Calculated properties

formula, symmetry, theory, result, experimental value
tantalum manganese sulfide TaMn₃S₈, "R3̄m, No. 166", PBEsol+DMFT, computed band gap 0.00 eV, -
BeInAlTe3Se, P1, DFT-HSE06, computed band gap 1.68 eV, -
1T-SnS₂, -, optPBE-vdW, computed band gap 1.30 eV, "band gap 2.2 eV (CdI2 type, berndtite)"
MoVS4, P2/m, vdW-DF-C09, formation energy from the elements -1.06 eV per atom, -